Calculated properties

Task: estimate the r2SCAN+rVV10 result for Zr(SCN)2S [C2/m, no. 12] (remark: without LO-TO splitting).
Answer: maximum zone-center phonon frequency (no LO-TO splitting) 2165 cm^-1

Task: estimate the r2SCAN+rVV10 result for KAuTe [Pmma] (remark: without LO-TO splitting).
Answer: maximum zone-center phonon frequency (no LO-TO splitting) 194 cm^-1

Task: estimate the DFT (r2SCAN) result for TiGeO4 [P21/c, no. 14] (remark: without LO-TO splitting).
Answer: maximum zone-center phonon frequency (no LO-TO splitting) 822 cm^-1

Q: What does DFT (r2SCAN) give for Cs3Na3Lu2F12 [Ia-3d, no. 230] (remark: without LO-TO splitting)?
A: The maximum zone-center phonon frequency (no LO-TO splitting) is 474 cm^-1.

Q: What does DFT (r2SCAN) give for Na5LiO2Se [P4/mmm] (remark: without LO-TO splitting)?
A: The maximum zone-center phonon frequency (no LO-TO splitting) is 802 cm^-1.

Task: estimate the DFT (r2SCAN) result for BiMg2VO6 [Cmcm, no. 63] (remark: without LO-TO splitting).
Answer: maximum zone-center phonon frequency (no LO-TO splitting) 953 cm^-1

Q: What does DFT (r2SCAN) give for KPt2S3 [R-3m, no. 166] (remark: without LO-TO splitting)?
A: The maximum zone-center phonon frequency (no LO-TO splitting) is 353 cm^-1.

Q: What does r2SCAN+rVV10 give for LiNd3SiSe4S3 [P63, no. 173] (remark: without LO-TO splitting)?
A: The maximum zone-center phonon frequency (no LO-TO splitting) is 442 cm^-1.

Task: estimate the DFT (r2SCAN) result for KTaOCl4 [C2/m, no. 12] (remark: without LO-TO splitting).
Answer: maximum zone-center phonon frequency (no LO-TO splitting) 404 cm^-1

Task: estimate the DFT (PBEsol) result for LiSnBr3 [R3c, no. 161] (remark: without LO-TO splitting).
Answer: maximum zone-center phonon frequency (no LO-TO splitting) 252 cm^-1

Task: estimate the r2SCAN+rVV10 result for K3AgSe2 [R-3c, no. 167] (remark: without LO-TO splitting).
Answer: maximum zone-center phonon frequency (no LO-TO splitting) 255 cm^-1

Q: What does DFT (r2SCAN) give for Na4Li3Mo3O12Cl [P-43n, no. 218] (remark: without LO-TO splitting)?
A: The maximum zone-center phonon frequency (no LO-TO splitting) is 924 cm^-1.

Q: What does DFT (r2SCAN) give for CuPaCl6 [R-3, no. 148] (remark: without LO-TO splitting)?
A: The maximum zone-center phonon frequency (no LO-TO splitting) is 330 cm^-1.

Task: estimate the r2SCAN+rVV10 result for Pb2PoSe [R-3m, no. 166] (remark: without LO-TO splitting).
Answer: maximum zone-center phonon frequency (no LO-TO splitting) 139 cm^-1

Q: What does DFT (r2SCAN) give for LiH2PO4 [Cc, no. 9] (remark: without LO-TO splitting)?
A: The maximum zone-center phonon frequency (no LO-TO splitting) is 3566 cm^-1.

Q: What does r2SCAN+D4 give for Bi2HgO4 [C2/m, no. 12] (remark: without LO-TO splitting)?
A: The maximum zone-center phonon frequency (no LO-TO splitting) is 591 cm^-1.